DFT results

DD-PBE0 on HSE06 geometries run on AlN, substitutional C impurity at the N site adjacent to a substitutional Hf impurity at the Al site, charge +1, spin 1/2, about C3v symmetry, nucleus: Al with 3 N at 1.87 to 1.89 Å and 1 C at 1.97 Å, 1.97 Å from the atom with the most spin, mean of 3 alike (remark: the isotropic part lacks core polarization) finished: isotropic ²⁷Al hyperfine coupling a = -23.4 MHz, axial ²⁷Al hyperfine coupling b (A∥ = a + 2b) = 1.85 MHz